Computed values

compound; symmetry; theory; remark; bulk modulus B [GPa]
Ga2AlAs3; C2; DFT-LDA; -; 75
NbRuC (niobium ruthenium carbide); P4/nmm, tetragonal; PET-OMat-S (machine-learned potential); -; 274
Ba₄Mg₄PbGe₃ (barium magnesium lead germanide); I4mm, tetragonal; DFT (PBEsol); -; 34
Y₄Ni₃PdSi₂ (yttrium nickel palladium silicide); Cm, monoclinic; PET-OMat-S (machine-learned potential); -; 97
Mn₂Fe₃Ge₃ (manganese iron germanide); R3̄m, rhombohedral; rVV10; doubtful; 190
V₃Mo₂Ru intermetallic; Cmmm, orthorhombic; PET-MAD-S 1.6 (machine-learned potential); -; 177
BaSn₂Ge (barium tin germanide); I4̄2m, tetragonal; DFT (PBEsol); -; 42
Hf5In2; C2/m; MACE-MPA-0 (machine-learned potential); -; 94